Simulation summary

DFT (PBEsol) run on Ge at the Σ19 symmetric tilt grain boundary of bcc Mo with boundary plane (116) and tilt axis [1-10], Γ = 1/0.61 atoms/nm² (remark: the same calculation in r2SCAN missed its lab check) finished: segregation energy at the most stable site, relative to a substitutional site in bulk Mo (negative = favorable segregation) = -1.32 eV